RuK<sub>2</sub>O<sub>2</sub>F<sub>4</sub> (C2/m)
functional: DFT (r2SCAN)
calculated direct gap E<sub>g</sub>,dir: 1.465 eV

ordered Mg<sub>0.5</sub>Hg<sub>0.5</sub>S<sub>0.75</sub>Se<sub>0.25</sub> (R3m)
functional: mBJ
calculated direct gap E<sub>g</sub>,dir: 1.444 eV

ZnMg<sub>2</sub>Se<sub>2</sub>Te (I-4m2), shear strain of +3.38% between the [100] and [001] directions
functional: evGW@r2SCAN
calculated direct gap E<sub>g</sub>,dir: 3.410 eV

CaBePH (P3m1)
functional: HSEsol
calculated direct gap E<sub>g</sub>,dir: 2.888 eV
hole conductivity effective mass (directional harmonic mean): 0.390 m_0